Simulation summary

| formula | symmetry | case | theory | remark | result | measured |
|---|---|---|---|---|---|---|
| MgNiCu | Imma | - | r2SCAN meta-GGA | - | formation energy per atom -0.1 eV atom⁻¹ | - |
| fluorite-type MnF$_2$ | - | - | r²SCAN+U | - | shear modulus G 37 GPa; Young's modulus 101 GPa | MnF2 (rutile, P42/mnm): shear modulus 30.84 GPa (298 K, Hill average from single-crystal elastic constants, resonance) |
| LaCuOS | P4/nmm | (101) surface | r2SCAN meta-GGA | - | surface energy 0.8 J/m² | - |
| Cu$_2$AsSe$_3$ | Fdd2 | - | r2SCAN meta-GGA | - | formation energy per atom -0.1 eV atom⁻¹ | - |
| Fe8SnSe18 | P21 | - | r²SCAN+rVV10 | - | calculated density 7.03 g/cm^3; E$_{compound}$ − E$_{competing}$ phases 38 meV per atom; cohesive energy 3.70 eV atom⁻¹ | - |
| V$_2$NiF$_{12}$ | P2$_1$ | - | r²SCAN+U+rVV10 | the magnetic order is undecided | largest site-resolved magnetic moment 1.75 Bohr magnetons; net magnetization 0.13 T; energy gain of the FM state over the most stable alternative spin configuration 0.0 meV per magnetic atom | - |
| ZnPbF$_6$ | R-3 | - | HSE06 hybrid DFT | - | calculated minimum vertical gap between the valence and conduction bands 4.13 eV; calculated fundamental gap including spin–orbit effects 4.14 eV | - |
| InMo$_4$Ti$_2$ | Pnma | - | r2SCAN meta-GGA | - | V/N 16 A^3/atom | - |
| Co$_2$Y$_3$B$_2$N$_3$ | I4/mmm | neutral missing N atom | r²SCAN with the RPA's correction | - | N vacancy formation energy with RPA correction 3.25 eV | - |
| C$_3$H$_3$O$_3$N$_3$ | C2/c | - | a fit to the RPA's screening (on r²SCAN's bands) | - | screening parameter μ 1.36 Å⁻¹ | - |
| V$_3$F$_{14}$ | P2$_1$/c | - | HSE06 hybrid DFT | - | calculated E$_g$ 2.8 eV | - |
| Ba4Sr12LaAsS16 | P-1 | neutral S vacancy | r²SCAN+rVV10 | - | ΔM$_{tot}$ per vacancy 0.00 Bohr magnetons | - |
| Mg$_4$As$_2$Se | Fd-3m | - | r2SCAN meta-GGA | - | shear modulus G 28 GPa; Young's modulus 71 GPa | - |
| KMnTe2 | I-4m2 | (110) surface | r2SCAN meta-GGA | - | vacuum work function 4.5 eV | - |
| Nd$_{16}$O$_{25}$ | R3 | - | r2SCAN meta-GGA | - | V/N 17 A^3/atom | - |
| VTlSiO$_5$ | P3$_1$21 | - | r²SCAN+rVV10 | - | magnetic moment 0.0 μ_B/atom | - |
| Co2AlB2 | Pmmm | - | r2SCAN meta-GGA | - | V/N 9 A^3/atom | - |
| Zn12As7Te2 | C2/m | (100) surface | DFT (PBEsol) | perhaps lowered by a distortion | surface energy 0.5 J/m² | - |
| Pb$_2$TlCl$_5$ | P2$_1$/c | - | r²SCAN+rVV10 | - | B$_0$ 31 GPa | - |
| RuMg$_2$Cl$_6$ | R-3 | - | G0W0 with spin-orbit coupling | - | calculated E$_g$ 4.2 eV | - |
| W$_2$In$_3$Te$_3$Se$_4$ | P-6 | - | r²SCAN+rVV10 | - | magnetic moment 0.0 μ_B/atom | - |
| MoInAs$_{22}$Te$_{12}$Se$_{24}$ | P1 | - | r²SCAN+rVV10 | - | calculated density 5.61 g/cm^3; E$_{compound}$ − E$_{competing}$ phases 21 meV per atom; cohesive energy 2.97 eV atom⁻¹; density of states at the Fermi level 0.00 per eV per atom | - |
| WZn$_2$CaN$_4$ | Pbca | - | r2SCAN meta-GGA | - | formation energy per atom -0.7 eV atom⁻¹ | - |
| Lu$_2$O$_5$C | Cmcm | - | DD-RSH-CAM with spin-orbit coupling | - | calculated E$_g$ 8.1 eV | - |